Formula & Space group & Case & Theory & Remark & Result \\
\hline
V7Ru & I4/mmm & (100) surface, 10.5 Å film & DFT (r2SCAN) & - & work function φ 4.8 eV \\
orthorhombic Rh2W(010) surface & #62 & 8.7 Å film & PET-OMAD-S (machine-learned potential) & - & E_surf 2.6 J m⁻² \\
cubic AgCl6Fr2Sc & #225 & - & hybrid DFT (HSE06) & - & Voigt–Reuss–Hill shear modulus 8.45 GPa; modulus of elasticity (Hill average) 22.80 GPa; elastic stiffness constant C11 32.42 GPa; elastic stiffness constant C12 21.38 GPa; elastic stiffness constant C44 11.25 GPa; Voigt-Reuss-Hill Poisson ratio ν_VRH 0.348 \\
rhombohedral Co4Cu2Ni & #160 & - & MACE-MPA-0 (machine-learned potential) & without LO-TO splitting & highest phonon wavenumber at q = 0 (without LO–TO splitting) 258 1/cm \\
orthorhombic IrPTi & #62 & P_Ti[0] center, 24-atom cell & N12 & - & electronic density of states near the Fermi level (within about 0.4 eV) 0.452 states/eV per atom \\
tetragonal CN2NbTi2 & #107 & V_Ti[0] center (next to 1 C and 5 N), 54-atom cell, from the pure elements & DFT (PBEsol) & - & E_f 4.2 eV \\
Cd2Zn5S6Te & R3m & neutral S vacancy (site 5 of 6), 42-atom cell & hybrid DFT (HSE06) & - & calculated largest energy gap near the Fermi level 1.164 eV; calculated HOMO-LUMO energy gap ΔEHL 1.164 eV \\
monoclinic BiCl6CuTl(100) surface & #5 & 10.4 Å film & GAM & - & E_vac − E_VBM 6.6 eV \\
monoclinic SSe3SnZn2 & #8 & - & PET-MAD-S 1.6 (machine-learned potential) & - & E_f -0.7 eV/atom \\
hexagonal GeIrTi(11-20) surface & #187 & 8.5 Å film & DFT (PBEsol) & - & work function φ 4.6 eV \\
4H-Ge & #194 & Ir_Ge center (site 2 of 2), 1 in 32 & SevenNet-l3i5 (machine-learned potential) & - & substitution energy E_sub 1.4 eV \\
thortveitite-type Ge2O7Sc2 & - & Pb_Sc center, 12.5% Pb & hybrid DFT (HSE06) & - & calculated largest energy gap near the Fermi level 3.332 eV; calculated HOMO-LUMO energy gap ΔEHL 1.136 eV; net spin magnetization integrated over the cell 1 μ_B; largest atomic spin magnetic moment 0.217 μ_B \\
tetragonal Al4CoNiRu2(100) surface & #139 & 8.3 Å film & HISS & - & work function φ 4.9 eV \\
monoclinic InN3Sc2 & #10 & - & hybrid DFT (HSE06) & - & calculated largest energy gap near the Fermi level 1.917 eV; calculated HOMO-LUMO energy gap ΔEHL 1.917 eV \\
orthorhombic Ir2LiMg2Zn3 & #21 & - & DFT (r2SCAN) & - & electronic density of states near the Fermi level (within about 0.4 eV) 0.332 states/eV per atom \\
cubic MgPdZnZr(110) surface & #216 & 9.2 Å film & HISS & - & electronic density of states near the Fermi level (within about 0.2 eV) 0.433 states/eV per atom \\
rhombohedral GaSe2Y(11-20) surface & #166 & 10.1 Å film & BEEF-vdW & - & E_vac − E_VBM 4.3 eV \\
trigonal La2O6U(11-20) surface & #164 & 3.9 Å film & HISS+SOC & - & E_vac − E_VBM 6.5 eV \\
LaScBi2O6 & R3 & - & hybrid DFT (HSE06) & - & calculated largest energy gap near the Fermi level 4.183 eV; calculated HOMO-LUMO energy gap ΔEHL 4.183 eV \\
cubic NaO4Pt3 & #223 & Mn_Pt center, 1 in 12 & DFT (r2SCAN) & - & substitution energy E_sub -3.0 eV \\
tetragonal Au12Nb2NiZn & #139 & - & PET-OMat-S (machine-learned potential) & - & bulk modulus B0 141 GPa \\
D019 Ni3Sn & - & - & DFT-LDA & - & electronic density of states near the Fermi level (within about 0.4 eV) 0.847 states/eV per atom \\
tetragonal Al5Co2Hf(100) surface & #139 & 5.9 Å film & DFT (r2SCAN) & - & average nearest-neighbour interatomic distance 2.469 angstrom; film thickness t from the outermost nuclear positions 4.044 angstrom; shortest interatomic distance 2.330 angstrom \\
ilmenite NiTiO3 & R-3 & Sn substituting for Ni, 12.5% Sn & DFT (PBEsol) & not the ground state & net spin magnetization integrated over the cell 12 μ_B; largest atomic spin magnetic moment 1.397 μ_B \\